Simulation summary

- hafnium tin oxide Hf2SnO6 (space group Immm): DFT (PBE) energy of formation -2.76 eV per atom
- MgZnSSe (space group P3m1), +2% isotropic strain within the (0001) plane: DFT (PBE) volume 24.0 Å³ per atom
- potassium hexabromoselenate (K2SeBr6) (space group Fm-3m), ε = +1% along [110], all other strain components zero: r2SCAN meta-GGA (remark: doubtful) hole mass (harmonic mean over directions) 1.093 m_e
- PbZnS2 (space group Cm), +0.75% biaxial strain in the (010) plane: DFT (PBEsol) lattice constant a 12.97 Å, lattice constant b 3.733 Å, lattice constant c 4.033 Å, density 5.740 g/cm³, mean distance to the nearest neighbour 2.407 Å, shortest distance from Zn to its first shell of neighbours 2.238 Å